Calculated properties

The (111) CTB in carbon [Fd-3m, cubic] (p = 2×10²⁰ cm⁻³) was studied in r2SCAN, where its expansion normal to the fault plane equals 0.028 angstrom. The reaction H* + H* → H2(g) (recombinative desorption) at the two atoms of one dimer (Ge-H and Ge-H) on H-covered Ge(001)-2×1 (2.56 nm² cell) was studied in r2SCAN+rVV10, where its zero-point energy difference between transition state and initial state equals -0.12 eV and its zero-point vibrational energy (ZPVE) correction to the reaction energy for forming the separated products equals -0.13 eV. Within CCSD(T)//PBE0-D3(BJ), the gas-phase reaction WBr6 + H2O → WBr5(OH) + HBr (remark: not checked against measurements; the barrier from the reactants' complex may be much higher) is found to have a single-step enthalpy of the transition state relative to separated reactants at 298 K of 80.0 kJ mol⁻¹. Within LDA, AlN (wurtzite), Ga content 33.3% of cation sites (stress-free, Al32Ga16N48 SQS supercell, one configuration) (remark: the same calculation in r2SCAN+rVV10 missed its lab check) is found to have an in-plane optical dielectric constant (perpendicular to c) of 4.81 and an out-of-plane optical dielectric constant (parallel to c) of 5.00. β-dimolybdenum nitride (crystal structure from r2SCAN) was studied in LAK + Boltzmann transport with a constant relaxation time (remark: the same calculation in r2SCAN missed its lab check on Hall coefficients for a constant mean free path; the lattice has imaginary phonons at 295 K in one or more functionals), where its ordinary R_H (B ∥ a, B → 0, 295 K) equals -1.00 ×10⁻¹⁰ m³/C, its weak-field ordinary Hall constant at 295 K for a c-axis field (positive if hole-like) equals -1.23 ×10⁻¹⁰ m³/C and its direction-averaged initial slope dρ_H/dB of the ordinary Hall resistivity at 295 K (negative if electron-like) equals -1.08 ×10⁻¹⁰ m³/C. Within ωB97M-V//ωB97X-D3(BJ), F-atom loss on electron ionization of gaseous GeF2(NH2)2 (products: GeF(NH2)2⁺ + F + 2 e⁻) (remark: not checked against measurements) is found to have a thermodynamic threshold energy at 0 K of 12.63 eV. Within vdW-DF2, GeCl4(ads) on clean Ru(0001) (coverage 0.99 per nm², reacted: split into GeCl (on Ru) and 3 × Cl (on Ru), 3 Ge-Cl bonds opened) is found to have a d_min(Ge_ads-Ru_surf) of 2.53 angstrom. AuBa [Pnma, orthorhombic] (structure optimized with r2SCAN, axes chosen so that a > c > b) was studied in LAK, where its mean Fermi velocity v_F equals 4.31 ×10⁵ m/s. Within r2SCAN+rVV10, trimethylamine adsorbed on amorphous SiO2 with 4.1 OH per nm² (1.45 nm² cell) (remark: one patch of a glass that a learned potential made; the slab has a lower form) is found to have a shortest distance from the molecule's N to the surface's H of 1.41 angstrom and a q_Bader of the adsorbed molecule of 0.15 e. Within r2SCAN ΔSCF, an O atom (bonded to 3 Ti at 2.03 to 2.64 Å and 2 Hf at 2.14 to 2.27 Å; 2.3 Å from the defect's centre; 1.5 Å into the orthorhombic Hf0.5Zr0.5O2 from the electrode's outer plane that the polarization points towards) at F on O's site (2.0 Å into the orthorhombic Hf0.5Zr0.5O2 from the electrode's outer plane that the polarization points towards) in a stack of orthorhombic Hf0.5Zr0.5O2 between TiN(111) electrodes with 5.6 more O per nm² (remark: atoms' shifts narrowly missed their lab check; one small model of the interface; the oxide has a head-to-head domain wall; the shift's zero is unsure by a few tenths of an eV) is found to have a core-level O 1s binding-energy shift (relative to the mean line 3 to 5.5 Å from the metal in the orthorhombic Hf0.5Zr0.5O2 without the defect) of -0.48 eV. Within r2SCAN-D4/SMD//B3LYP-D4, Sn–O bond cleavage in Sn(OH)2F-OSn(OH)3 (a cluster model of SnO2) by HF together with H3O⁺ in aqueous solution (route starting with metal binding of the new group, in 1 M pre-associated etchant with 3 extra explicit solvent waters) (remark: this method missed its lab check; the metal has fewer neighbors than in many solids, so may react far more easily than its film; the metal may hold too few waters; ωB97M-V's barriers on metals are below measured ones; forms with a further bridge, which can be much lower, were left out) is found to have an activation free energy at 25 °C (largest rise from the reactants or any earlier minimum) of 62.8 kJ mol⁻¹ and a per-bond log10 TST rate (rate in s⁻¹) for 1 M preassociated etchant at T = 25 °C of 1.8. gaseous SbF5⁻ (doublet, anion of: antimony pentafluoride) was studied in ωB97X-D3(BJ), where its zero-point vibrational energy equals 0.258 eV, its lowest harmonic vibrational frequency equals 116 cm⁻¹ and its highest harmonic frequency equals 634 cm⁻¹. Within r2SCAN+rVV10, the reaction Zr* + 4 F* + 3 NH3(g) → Zr vacancy + ZrF(NH2)3(g) + 3 HF(g) at a top Zr atom (originally bonded to 6 F) on β-ZrF4(100) surface (1.54 nm² surface cell) (remark: this method missed its lab check on which materials etch) is found to have an overall reaction energy, normalized per atom removed of 7.33 eV. Within HSE06 (partly with r2SCAN force constants) + T-matrix and Boltzmann transport, the H interstitial in boron nitride [F-43m, cubic] (q = -1, without phonon-carrier scattering) (remark: the same calculation in r2SCAN missed its lab check on dopants that give free carriers; the defect's scattering is probably a little low) is found to have a n_defect for a 10% reduction in κ_L at room temperature of 6.7e+18 cm⁻³ and a n_defect for a 50% reduction in κ_L at room temperature of 1.1e+20 cm⁻³. Within ωB97X-D3(BJ), gaseous HfCpBr2⁻ (singlet, anion of: dibromo(cyclopentadienyl)hafnium) (remark: a ground state's spin is unsure) is found to have a widest Br-Hf-Cp bond angle of 128 deg. Within PBEsol, the band of the antisymmetric Si-Cl stretch of Cl bonded to Si (one mode per cell) at the reacting site after the step SiH2Cl2(g) → SiHCl2* + H* (at two bonded surface atoms (bare Ge and bare Ge)) on otherwise H-passivated (110) surface of Si (cell area 1.3 nm²) (remark: the product may have lower forms) is found to have a harmonic frequency of 546 cm⁻¹.